Calculated properties

We ran optB88-vdW on Ir2CuZn (space group P4mm, #99) (uniaxial ε_[100] = +1.5%, ε_⊥ = 0) and found that its density of states within about 0.2 eV of the Fermi energy is 0.774 states/eV per atom, its average Fermi velocity is 3.345 10⁵ m/s, its E_strained − E_unstrained is 3.539 meV per atom and its stress along the uniaxial loading direction (positive for tension) is 5.070 GPa.
We ran OFR2 on Pt2CuAl (space group I4/mmm, #139) and found that its density of states within about 0.2 eV of the Fermi energy is 0.242 states/eV per atom and its average Fermi velocity is 9.524 10⁵ m/s.
We ran hybrid DFT (HSE06) on C54 TiSi2 (space group Fddd, #70) ((100) plane strained biaxially by +1.6%, remaining dimensions unchanged) and found that its density of states within about 0.2 eV of the Fermi energy is 0.298 states/eV per atom.
We ran DFT (PBEsol) on TiCuAl6 (space group Fm-3m, #225) and found that its density of states within about 0.2 eV of the Fermi energy is 0.396 states/eV per atom, its Hill shear modulus is 60.60 GPa, its polycrystalline Young's modulus (Hill) is 153.0 GPa, its elastic modulus C11 is 166.2 GPa, its elastic modulus C12 is 78.09 GPa and its elastic modulus C44 is 75.00 GPa.
When BaLaV2O5 (space group P4/mmm, #123) is calculated with MS1, the density of states within about 0.2 eV of the Fermi energy is 0.496 states/eV per atom, the spin polarization ratio near the Fermi energy is 80.52 % and the largest local magnetic moment (spin contribution) is 1.902 μ_B.
When Sr2GaO4 (space group I4/mmm, #139) (lattice parameters set to Sr2AlO4 values) is calculated with hybrid DFT (HSE06) (remark: doubtful: the average over energy may be far from the value at the Fermi level itself, and can even change the other way), the density of states within about 0.2 eV of the Fermi energy is 0.894 states/eV per atom.
When Cu3O (space group P6322, #182) is calculated with hybrid DFT (HSE06), the density of states within about 0.2 eV of the Fermi energy is 0.096 states/eV per atom.
When YNiZnSi2 (space group I-4m2, #119) is calculated with DFT (PBEsol), the density of states within about 0.2 eV of the Fermi energy is 0.227 states/eV per atom, the Hill shear modulus is 79.35 GPa, the polycrystalline Young's modulus (Hill) is 197.4 GPa, the elastic modulus C11 is 219.3 GPa, the elastic modulus C12 is 65.04 GPa and the elastic modulus C13 is 89.59 GPa.
When HfV3 (space group Fm-3m) is calculated with DFT (r2SCAN), the density of states within about 0.2 eV of the Fermi energy is 1.623 states/eV per atom, the average Fermi velocity is 3.490 10⁵ m/s, the polarization-averaged intraband plasma energy is 6.215 eV and the orientationally averaged ρλ figure of merit is 5.179 10⁻¹⁶ Ω m².
When Co2Si (space group Fm-3m, #225) is calculated with DFT-LDA, the density of states within about 0.2 eV of the Fermi energy is 1.490 states/eV per atom, the average Fermi velocity is 2.951 10⁵ m/s, the spin polarization ratio near the Fermi energy is -17.20 % and the largest local magnetic moment (spin contribution) is 0.130 μ_B.
When Mn5SSe3Te (space group R3m, #160) (lattice parameters set to Zn5SSe3Te values) is calculated with DFT-LDA, the density of states within about 0.2 eV of the Fermi energy is 0.617 states/eV per atom, the spin polarization ratio near the Fermi energy is -43.65 % and the largest local magnetic moment (spin contribution) is 4.639 μ_B.
When AgTlSe2 (space group R-3m, #166) is calculated with hybrid DFT (HSE06), the density of states within about 0.2 eV of the Fermi energy is 0.425 states/eV per atom and the average Fermi velocity is 5.055 10⁵ m/s.
When Cd2OTe (space group I-42d, #122) is calculated with TM, the density of states within about 0.2 eV of the Fermi energy is 0.139 states/eV per atom.
We ran HISS on TaNi6Cu (space group P-6m2) and found that its density of states within about 0.2 eV of the Fermi energy is 0.257 states/eV per atom.
We ran AM05 on Ge3C (space group R-3m, #166) ((0001)-plane biaxial strain: +1.6%) and found that its density of states within about 0.2 eV of the Fermi energy is 0.068 states/eV per atom.
We ran DFT-LDA on Y3Si (space group Pm-3m, #221) and found that its density of states within about 0.2 eV of the Fermi energy is 1.139 states/eV per atom and its average Fermi velocity is 3.488 10⁵ m/s.